We ran r2SCAN+rVV10 on K3TlPa2Se6 (C2/m) and found that its electron effective mass is 13.00 m_e.
We ran r2SCAN+rVV10 on rhombohedral PbAc2Br2 (No. 166) and found that its nearest neighbours (Ac–Br) is 3.23 Å and its nearest neighbours (Pb–Ac) is 3.33 Å.
When orthorhombic CaLa2Co2 (No. 65) is calculated with DFT-r2SCAN, the electrons per atom (filled shells, La 5d) is 2.4, the band centre from the Fermi level (filled shells, La 5d) is -1.58 eV, the electrons per atom (filled shells, La 4f) is 0.2, the band centre from the Fermi level (filled shells, La 4f) is -1.33 eV, the electrons per atom (filled shells, Co 3d) is 7.8 and the band centre from the Fermi level (filled shells, Co 3d) is -2.14 eV.
We ran DFT-r2SCAN on tetragonal UPSe (No. 129) and found that its reflectance (450 nm) is 31 %, its reflectance (550 nm) is 30 %, its reflectance (633 nm) is 38 % and its reflectance (650 nm) is 39 %.
When USnSe3 (P21/m) is calculated with r2SCAN+rVV10, the nearest neighbours (Sn–Se) is 2.76 Å and the nearest neighbours (U–Se) is 2.87 Å.
We ran DFT-r2SCAN on tetragonal LaMnNiGe2 (No. 119) and found that its mean spins with what they induce (Mn) is 4.09 μB.
When orthorhombic Cs2LiLuSb2 (No. 72) is calculated with r2SCAN+rVV10, the volume is 38 Å³/atom.
When orthorhombic Ba3Pt4As4 (No. 71) is calculated with DFT-r2SCAN, the states at the Fermi level is 0.36 per eV per atom.